| formula | space group | theory | max. atomic spin moment m_s [μB] |
|---|---|---|---|
| SbFeO3 | R3c | GGA-PBE | 3.490 |